At the r2SCAN level, trigonal Ba2SH2 in P-3m1 (at p = 8 GPa) shows a low-frequency dielectric constant of 8.8.

According to PBEsol, rhombohedral MgSnBr6 in R-3 ((0001)-plane biaxial strain: +3%) (remark: doubtful) has a low-frequency dielectric constant of 12.7.